First-principles data

[HSE06] NaGaO2 (space group Pna21): calculated band-gap energy = 4.65 eV
[evGW0 from r2SCAN] orthorhombic NaCaSb (space group Pnma): minimum vertical QP gap in eigenvalue-only self-consistent GW with fixed W (evGW0) = 2.39 eV
[r2SCAN+rVV10] monoclinic RaTeI (space group C2/m): crystal density = 6.41 g cm⁻³, decomposition energy (negative if stable) = -16 meV atom⁻¹, cohesive energy = 3.61 eV per atom
[derived from perturbation theory for the dielectric response (r2SCAN)] hexagonal K6PdTe2 (space group P-6): maximum principal refractive index n_max = 2.39, average Born effective charge of Pd = -1.57 e